First-principles data

rev-vdW-DF2 gives Me3Ga adsorbed on adsorbate-free Re(0001) (coverage 0.95 per nm², intact) (remark: at best metastable, as a reacted form is lower in r2SCAN+rVV10) a minimum Ga-Re distance between adsorbate Ga and surface Re of 2.71 Å.